Simulation summary

cristobalite-like germanium(IV) selenide (space group I-42d), B at an interstitial site, with the pure elements as reservoirs / DFT-HSE06 (remark: a lower state may be missing; not checked against measurements) / E_form (E_F at midgap) 1.93 eV / defect charge state q (E_F at midgap) 0.00 e / formation energy at the VBM for charge state 0 1.93 eV / formation energy at the VBM for charge state -1 3.31 eV
tetragonal barium titanium oxide (space group P4mm), P-for-Ti substitution, with the pure elements as reservoirs / DFT-HSE06 (remark: the perfect host is probably unstable at 0 K; a hybrid suits this metal reservoir poorly; not checked against measurements) / E_form (E_F at midgap) 2.45 eV / defect charge state q (E_F at midgap) 1 e / formation energy at the VBM for charge state +1 0.76 eV
hexagonal lanthanum(III) oxide (space group P-3m1), Ti at an interstitial site, with the pure elements as reservoirs / r2SCAN with HSE06 band edges (remark: a lower state may be missing; an unsure finite-size correction; not checked against measurements) / E_form (E_F at midgap) -0.42 eV / defect charge state q (E_F at midgap) 4 e
rhombohedral YOF (space group R-3m), interstitial Zn, with the pure elements as reservoirs / rev-vdW-DF2 with HSE06 band edges (remark: a lower state may be missing; not checked against measurements) / E_form (E_F at midgap) 3.27 eV / defect charge state q (E_F at midgap) 2 e
rhombohedral IGZO (space group R3m), Pb-for-Ga substitution, with the pure elements as reservoirs / DFT-HSE06 (remark: a lower state may be missing; not checked against measurements) / E_form (E_F at midgap) 3.46 eV / defect charge state q (E_F at midgap) 1 e / formation energy at the VBM for charge state +1 1.95 eV / formation energy at the VBM for charge state 0 4.54 eV / formation energy at the VBM for charge state -1 7.27 eV
bixbyite indium sesquioxide (space group Ia-3), Cl-for-O substitution, with the pure elements as reservoirs / DFT-HSE06 (remark: not checked against measurements) / E_form (E_F at midgap) 1.26 eV / defect charge state q (E_F at midgap) 1 e / formation energy at the VBM for charge state +1 -0.05 eV
α-quartz SiO2 (space group P3221), interstitial Cu, with the pure elements as reservoirs / DFT-HSE06 (remark: a lower state may be missing; not checked against measurements) / E_form (E_F at midgap) 2.02 eV / defect charge state q (E_F at midgap) 1 e / formation energy at the VBM for charge state +2 -3.35 eV / formation energy at the VBM for charge state +1 -1.89 eV / formation energy at the VBM for charge state -1 10.43 eV
anosovite-type tritantalum pentanitride, La-for-Ta substitution, on the 8f site with 6 N neighbours at a mean 2.09 Å, with the pure elements as reservoirs / DFT-HSE06 (remark: a hybrid suits this metal reservoir poorly; not checked against measurements) / E_form (E_F at midgap) 2.71 eV / defect charge state q (E_F at midgap) 0.00 e / formation energy at the VBM for charge state +4 -0.10 eV / formation energy at the VBM for charge state 0 2.71 eV / formation energy at the VBM for charge state -2 5.55 eV
monoclinic hafnium zirconate (space group P2_1), As-for-Hf substitution, an ordered alloy, with the pure elements as reservoirs / r2SCAN with HSE06 band edges (remark: not checked against measurements) / E_form (E_F at midgap) 8.43 eV / defect charge state q (E_F at midgap) -1 e
GeSi3 (space group P-4m2), interstitial Ti, an ordered alloy, with the pure elements as reservoirs / r2SCAN with HSE06 band edges (remark: a lower state may be missing; not checked against measurements) / E_form (E_F at midgap) 1.09 eV / defect charge state q (E_F at midgap) 1 e
monoclinic Al7BN8 (space group Cm), Hf-for-Al substitution, an ordered alloy, on the 4b site with 4 N neighbours at a mean 1.90 Å, with the pure elements as reservoirs / DFT-HSE06 (remark: a lower state may be missing; a hybrid suits this metal reservoir poorly; not checked against measurements) / E_form (E_F at midgap) 0.55 eV / defect charge state q (E_F at midgap) 1 e / formation energy at the VBM for charge state +1 -1.98 eV / formation energy at the VBM for charge state 0 1.76 eV / formation energy at the VBM for charge state -1 5.84 eV
bixbyite scandium(III) oxide, Cl-for-O substitution, with the pure elements as reservoirs / DFT-HSE06 (remark: not checked against measurements) / E_form (E_F at midgap) 3.26 eV / defect charge state q (E_F at midgap) 1 e / formation energy at the VBM for charge state +1 0.40 eV / formation energy at the VBM for charge state 0 5.47 eV / formation energy at the VBM for charge state -1 10.81 eV
B-Nb2O5 (space group C2/c), interstitial Li, with the pure elements as reservoirs / rev-vdW-DF2 with HSE06 band edges (remark: a lower state may be missing; not checked against measurements) / E_form (E_F at midgap) -3.47 eV / defect charge state q (E_F at midgap) 1 e
2H-tungsten disulphide (space group P6_3/mmc), Ni at an interstitial site, with the pure elements as reservoirs / DFT-HSE06 (remark: a lower state may be missing; a hybrid suits this metal reservoir poorly; not checked against measurements) / E_form (E_F at midgap) 0.76 eV / defect charge state q (E_F at midgap) 0.00 e / formation energy at the VBM for charge state +1 0.34 eV / formation energy at the VBM for charge state 0 0.76 eV
BN (space group F-43m), Fe on B's site, with the pure elements as reservoirs / rev-vdW-DF2 with HSE06 band edges (remark: not checked against measurements) / E_form (E_F at midgap) 7.55 eV / defect charge state q (E_F at midgap) 0.00 e
triclinic Ge4Se3S (space group P-1), C-for-Se substitution, an ordered alloy, on the 2i site with 3 Ge neighbours at a mean 2.57 Å, with the pure elements as reservoirs / rev-vdW-DF2 with HSE06 band edges (remark: not checked against measurements) / E_form (E_F at midgap) 3.26 eV / defect charge state q (E_F at midgap) -2 e
zinc-blende boron monophosphide (space group F-43m), As-for-B substitution, with the pure elements as reservoirs / DFT-HSE06 (remark: not checked against measurements) / E_form (E_F at midgap) 4.36 eV / defect charge state q (E_F at midgap) 2 e / formation energy at the VBM for charge state +2 2.40 eV / formation energy at the VBM for charge state +1 3.40 eV / formation energy at the VBM for charge state 0 4.87 eV
monoclinic ScAl7N8 (space group Cm), Sn-for-Sc substitution, an ordered alloy, with the pure elements as reservoirs / rev-vdW-DF2 with HSE06 band edges (remark: not checked against measurements) / E_form (E_F at midgap) 3.76 eV / defect charge state q (E_F at midgap) 1 e
elemental silicon, Ti at an interstitial site, with the pure elements as reservoirs / r2SCAN with HSE06 band edges (remark: a lower state may be missing) / E_form (E_F at midgap) 1.08 eV / defect charge state q (E_F at midgap) 1 e
cubic diamond (carbon), Ba at a substitutional site, with the pure elements as reservoirs / rev-vdW-DF2 with HSE06 band edges (remark: not converged with the cell's size; not checked against measurements) / E_form (E_F at midgap) 23.36 eV / defect charge state q (E_F at midgap) 0.00 e
monoclinic ZrO2 (space group P21/c), Rh on Zr's site, with the pure elements as reservoirs / r2SCAN with HSE06 band edges (remark: not checked against measurements) / E_form (E_F at midgap) 9.50 eV / defect charge state q (E_F at midgap) -1 e
MgO (space group Fm-3m), Ca on Mg's site, with the pure elements as reservoirs / r2SCAN with HSE06 band edges (remark: not checked against measurements) / E_form (E_F at midgap) 0.63 eV / defect charge state q (E_F at midgap) 0.00 e
wurtzite BeO (space group P63mc), Zn on Be's site, with the pure elements as reservoirs / rev-vdW-DF2 with HSE06 band edges (remark: not converged with the cell's size; not checked against measurements) / E_form (E_F at midgap) 4.00 eV / defect charge state q (E_F at midgap) 0.00 e
wurtzite CdSe (space group P63mc), Cl on Se's site, with the pure elements as reservoirs / DFT-HSE06 (remark: not checked against measurements) / E_form (E_F at midgap) -0.68 eV / defect charge state q (E_F at midgap) 1 e / formation energy at the VBM for charge state +1 -1.47 eV
beta-trisilicon tetranitride, Br-for-N substitution, on the 2c site with 3 Si neighbours at a mean 1.73 Å, with the pure elements as reservoirs / r2SCAN with HSE06 band edges (remark: not converged with the cell's size; not checked against measurements) / E_form (E_F at midgap) 7.49 eV / defect charge state q (E_F at midgap) 1 e
C40 moly disilicide, B at an interstitial site, with the pure elements as reservoirs / DFT-HSE06 (remark: an unsure finite-size correction; a lower state may be missing; not checked against measurements) / E_form (E_F at midgap) 4.02 eV / defect charge state q (E_F at midgap) 3 e / formation energy at the VBM for charge state +3 3.21 eV / formation energy at the VBM for charge state +2 3.54 eV / formation energy at the VBM for charge state +1 3.91 eV / formation energy at the VBM for charge state -1 4.84 eV
tetragonal PbTiO3 (space group P4mm), Ge on Ti's site, with the pure elements as reservoirs / rev-vdW-DF2 with HSE06 band edges (remark: not checked against measurements) / E_form (E_F at midgap) 4.83 eV / defect charge state q (E_F at midgap) 0.00 e
rhombohedral molybdenum(IV) sulfide, P at an interstitial site, with the pure elements as reservoirs / r2SCAN+rVV10 with HSE06 band edges (remark: a lower state may be missing; not checked against measurements) / E_form (E_F at midgap) 2.78 eV / defect charge state q (E_F at midgap) -1 e
YAl3N4 (space group Cm), Ti on Al's site, an ordered alloy, on the 2a site with 4 N neighbours at a mean 1.95 Å, with the pure elements as reservoirs / rev-vdW-DF2 with HSE06 band edges (remark: not checked against measurements) / E_form (E_F at midgap) -0.70 eV / defect charge state q (E_F at midgap) 1 e
indium(III) arsenide, Cu-for-In substitution, with the pure elements as reservoirs / r2SCAN+rVV10 with HSE06 band edges (remark: not checked against measurements) / E_form (E_F at midgap) 2.07 eV / defect charge state q (E_F at midgap) -1 e
aluminium arsenide, H-for-As substitution, with the pure elements as reservoirs / r2SCAN with HSE06 band edges (remark: not checked against measurements) / E_form (E_F at midgap) 3.89 eV / defect charge state q (E_F at midgap) 0.00 e
hexagonal cadmium(II) sulfide, Cu at an interstitial site, with the pure elements as reservoirs / r2SCAN+rVV10 with HSE06 band edges (remark: a lower state may be missing; not checked against measurements) / E_form (E_F at midgap) 0.66 eV / defect charge state q (E_F at midgap) 1 e